Calculations on a Ga atom (bonded to 4 O at 1.81 to 1.85 Å) in non-crystalline InGaZnO₄ (quenched sample no. 7, free of defects) with r2SCAN with semicore states (remark: such values missed their lab check; a learned potential made the glass) yield a ⁷¹Ga QCC (C_Q) of -17.5 MHz.